Calculated properties

Q: What does r²SCAN molecular dynamics give for one impact of a neutral 15 eV Ar atom on p(2×2)-reconstructed Si(100) (initially bare, buckled dimers) after an uptake of 13.5 F atoms nm⁻² (perpendicular incidence, aimed 0.1 Å off the highest Si atom, path 1.30 Å from F (0.8 Å above the top) and 1.50 Å from F (0.6 Å above the top), substrate at 0 K, depths from the host's highest atom, positive downward, negative above) (remark: one trajectory, not a mean)?
A: The instantaneous penetration depth of the projectile at 1.3 fs is -3.76 Å, the instantaneous penetration depth of the projectile at 8.9 fs is -3.12 Å, the instantaneous penetration depth of the projectile at 16.6 fs is -2.48 Å, the instantaneous penetration depth of the projectile at 26.3 fs is -1.80 Å, the instantaneous penetration depth of the projectile at 30.1 fs is -1.63 Å and the instantaneous penetration depth of the projectile at 52.3 fs is -1.65 Å.